DFT results

r2SCAN + SOC predicts that free carriers (electrons) in RhNiP [P4/nmm] (remark: The undoped crystal's own electrons and holes change the coefficient by 10 μV/K or more up to 10²¹ per cm³ at 300 K, up to 10²¹ at 600 K and up to 10²¹ at 900 K, and the second set's often at heavier doping and lower temperature too. Those values hang on the overlap, and on giving electrons and holes the same relaxation time. r2SCAN can close a real gap) has a thermoelectric power at 300 K and a carrier density of 1e+18 cm⁻³ of -6 μV K⁻¹, a thermoelectric power at 300 K and a carrier density of 1e+19 cm⁻³ of -6 μV K⁻¹, a thermoelectric power at 300 K and a carrier density of 1e+20 cm⁻³ of -6 μV K⁻¹ and a thermoelectric power at 300 K and a carrier density of 1e+21 cm⁻³ of -5 μV K⁻¹. r2SCAN + SOC predicts that holes in La2MgTiO6 [P21/c] has a thermoelectric power at 300 K and a carrier density of 1e+18 cm⁻³ of 635 μV K⁻¹, a thermoelectric power at 300 K and a carrier density of 1e+19 cm⁻³ of 438 μV K⁻¹, a thermoelectric power at 300 K and a carrier density of 1e+20 cm⁻³ of 252 μV K⁻¹ and a thermoelectric power at 300 K and a carrier density of 1e+21 cm⁻³ of 122 μV K⁻¹.